Computed values

## orthorhombic TiNbMo4 [Cmmm, No. 65]
SG4 results
remark: doubtful: it includes the strain energy of another functional's geometry
energy of formation: -0.14 eV/atom

## K4InBrCl4 [Cm]
vdW-DF2 results
remark: doubtful: it includes the strain energy of another functional's geometry
energy of formation: -2.16 eV/atom

## tetragonal Zr2O [P42/mnm, No. 136]
r2SCAN+D3(BJ)-ATM results
energy of formation: -1.97 eV/atom

## orthorhombic Hf5W [Cmmm, No. 65]
WC results
energy of formation: 0.07 eV/atom